Calculated properties

Si: silicon with 1 As, 1 F and 2 H added, and 2 Si removed, structure 051e50
functional: PBEsol
energy from the start: -1.99 eV